Computed values

- CuHfS₄Sc (space group Imma, #74), copper-on-scandium antisite, at the allowed chemical potentials that minimize its formation energy: r2SCAN with HSE06 band edges (remark: further charges may be stable) defect formation enthalpy with the Fermi energy at midgap 0.97 eV
- C₆H₆CdN₄O₄ (space group P1̄, #2): r2SCAN+rVV10 exfoliation energy normalised by in-plane area 17.7 meV Å⁻², E_exf per atom 30 meV/atom, interlayer binding energy without relaxation of the isolated layer 32.6 meV Å⁻², single-layer ionisation potential 5.98 eV
- baddeleyite-type O₂Ti (space group P2₁/c, #14), substitutional chlorine on the oxygen site, 4e site, x = 0.44, y = 0.18, z = 0.65, in the growth limit that most favours the defect: r2SCAN with HSE06 band edges (remark: further charges may be stable) defect formation enthalpy with the Fermi energy at midgap 1.89 eV
- LiZnPO4·H2O (space group Pna21), (010) surface, ending in LiO2H over Zn, from the bulk band edges: HSE06 hybrid DFT VBM depth below vacuum 8.4 eV
- Ni₂Sn₂Sr (space group P4/nmm, #129), (101) face, outermost layer a half-occupied layer of Sr, subsurface NiSn: r2SCAN meta-GGA mean of the two principal surface stresses (tension positive) 0.7 N/m
- D019 Fe₃Ga, (101̄0) face, outermost layer FeGa, subsurface 2 Fe: r2SCAN meta-GGA outward relaxation of surface Fe atoms relative to the slab center -0.11 angstrom, outward relaxation of surface Ga atoms relative to the slab center 0.07 angstrom
- PRhSe (space group P2₁3, #198), vacant phosphorus site, at the allowed chemical potentials that minimize its formation energy: r2SCAN with HSE06 band edges (remark: further charges may be stable) formation energy at the VBM for charge state +1 1.48 eV, formation energy at the VBM for charge state 0 2.33 eV, formation energy at the VBM for charge state -2 4.98 eV
- AsEuO₄ (space group I4₁/amd, #141), (110) face, outermost layer 2 O, subsurface EuAs: r2SCAN meta-GGA outward relaxation of surface O atoms relative to the slab center 0.06 angstrom
- CuPt-ordered GaInP₂ (space group R3m, #160), (112̄0) face, outermost layer GaInP2, subsurface GaInP2: r2SCAN meta-GGA E_surf 0.7 J/m^2
- defect chalcopyrite HgGa2S4 (space group I-4), (100) surface, ending in half a plane of S over half a plane of S and HgGa2, from the bulk band edges: HSE06 hybrid DFT VBM depth below vacuum 7.5 eV
- 2H-AgGaO₂, (101̄1) face, outermost layer a half-occupied layer of Ga, subsurface O, from the bulk band edges: r2SCAN meta-GGA conduction band minimum below the vacuum level 4.0 eV
- Cu₃La₈O₁₆ (space group P1, #1), (010) face, outermost layer 2 O, subsurface La, from the bulk band edges: HSE06 hybrid DFT VBM depth below vacuum 5.3 eV
- OPb (space group Fmm2, #42): HSE06 hybrid DFT calculated single-layer band gap 3.47 eV
- M'-O₄TaY (space group P2/c, #13), tantalum-on-yttrium antisite: r2SCAN with HSE06 band edges number of singly occupied orbitals in the +2 charge state 0.00, number of singly occupied orbitals in the +1 charge state 1, number of singly occupied orbitals in the 0 charge state 2, number of singly occupied orbitals in the -1 charge state 1, number of singly occupied orbitals in the -2 charge state 0.00, number of singly occupied orbitals in the -3 charge state 1
- Ba₃MgO₉Sb₂ (space group P6₃/mmc, #194), vacant antimony site: r2SCAN with HSE06 band edges FWHM at 300 K of the luminescence from hole capture by a centre of charge -2 0.71 eV
- O₁₆Sr₂Zr₇ (space group R3̄, #148), vacant zirconium site, Wyckoff site 18f, x = 0.0, y = 0.37, z = 0.89, optimal growth conditions for forming this defect: r2SCAN with HSE06 band edges defect formation enthalpy with the Fermi energy at midgap 2.28 eV